Simulation summary

[DD-PBE0 on HSE06 geometries] 3C-silicon carbide, Pt_{Si} defect, 3C polytype, charge -1, spin 3/2, about Td symmetry, nucleus: C with 3 Si at 1.85 Å and 1 Pt at 2.07 Å, 2.07 Å from the atom with the most spin, mean of 4 alike: ¹³C Fermi contact term a = 5.85 MHz, b(¹³C) (where A∥ = a + 2b) = 6.26 MHz, spin density integrated over the atom's Voronoi cell = 0.261 electrons
[PBEsol on HSE06 geometries] cubic diamond (carbon), Be_{C}-Be_{C} pair, charge +1, spin 1/2, about Cs symmetry, nucleus: C with 4 C at 1.54 Å, 2.45 Å from the atom with the most spin, mean of 2 alike: ¹³C Fermi contact term a = 10.6 MHz, b(¹³C) (where A∥ = a + 2b) = 3.82 MHz, spin density integrated over the atom's Voronoi cell = 0.026 electrons